[PBE] ZnTiCSe (R3m), on the lattice of ZnTiCS: bulk modulus B0 = 81 GPa
[PET-OMat-S (machine-learned potential)] intermetallic FeCo₂Ni (P6̄m2, no. 187): bulk modulus B0 = 150 GPa
[PBEsol] SiSn (P6₃mc, no. 186): bulk modulus B0 = 62 GPa
[PET-MAD-S 1.6 (machine-learned potential)] SnSi₇C₈ (P3m1, no. 156): bulk modulus B0 = 197 GPa
[SevenNet-0 (machine-learned potential)] yttrium scandium indium nitride (YScIn₂N₄) (Cm, no. 8): bulk modulus B0 = 157 GPa
[SevenNet-0 (machine-learned potential)] Zr2WTaSi4 (Pm): bulk modulus B0 = 166 GPa
[PET-OMat-S (machine-learned potential)] strontium manganese chromium oxide (Sr₂MnCrO₆) (P4/mmm, no. 123): bulk modulus B0 = 141 GPa
[MACE-MPA-0+D3(BJ) (machine-learned potential)] Li3NO4 (Pnma): bulk modulus B0 = 66 GPa
[PBE] strontium boride (SrB₆) (Pm3̄m, no. 221), fixed LaB₆ cell: bulk modulus B0 = 166 GPa
[PBEsol] AlSb (F-43m): bulk modulus B0 = 54 GPa [measured: bulk modulus 59.3 GPa (sphalerite, 300 K, from elastic constants, ultrasonic wave propagation)]
[rev-vdW-DF2] L12 PtAu₃: bulk modulus B0 = 179 GPa
[PET-OMat-S (machine-learned potential)] antiperovskite Fe₃GaC: bulk modulus B0 = 200 GPa